Calculated properties

rhombohedral CGe3 (#160) by DFT (LDA) => bulk modulus 98 GPa
orthorhombic CdPb3STe3 (#38) by DFT-PBEsol => bulk modulus 33 GPa
tetragonal AgCa3Mg2 (#123) by MACE-MPA-0 (machine-learned potential) => bulk modulus 26 GPa
trigonal Al2Mg2Se3Te2 (#164) by PET-OMAD-S+D3(BJ) (machine-learned potential) => bulk modulus 41 GPa
tetragonal Al5AsN4 (#119) by PET-OMat-S (machine-learned potential) => bulk modulus 150 GPa
orthorhombic AgAu2Cu (#71) by DFT-PBEsol => bulk modulus 158 GPa
rhombohedral CrFeNi3Pd (#160) by PET-OMat-S (machine-learned potential) (remark: not the ground state) => bulk modulus 153 GPa
rhombohedral As2Ga7P3Sb2 (#160) by DFT-PBEsol => bulk modulus 67 GPa
orthorhombic ordered In0.25Al0.75As0.25Sb0.75 (#38) by DFT-PBEsol => bulk modulus 54 GPa
orthorhombic BiCuRb2 (#63) by DFT-PBEsol => bulk modulus 15 GPa
trigonal Ga2GeMn2 (#164) by hybrid DFT (HSE06) (remark: doubtful) => bulk modulus 57 GPa
MgNiP (I4/mmm) by PET-OMat-S (machine-learned potential) => bulk modulus 107 GPa
TiMoN2 (Amm2) by DFT-PBEsol => bulk modulus 337 GPa
tetragonal AgCdCuS4Si (#82) by Hartree-Fock (remark: doubtful: it relaxed to a cell whose proportions differ from the given one's by over 8%) => bulk modulus 48 GPa
cubic AgHfPdSn (#216) by HISS => bulk modulus 142 GPa
cubic Co4GaNb (#216) by DFT (r2SCAN) => bulk modulus 240 GPa